Calculated properties

| Crystal | Theory | Unrelaxed work of separation [J/m²] | Spacing [Å] | Work function of the contact [eV] | Change of vacuum level on adding the sheet [eV] |
|---|---|---|---|---|---|
| monolayer antimonene on Hf(0001) | r2SCAN+rVV10 | 1.683 | 2.589 | 4.540 | -0.262 |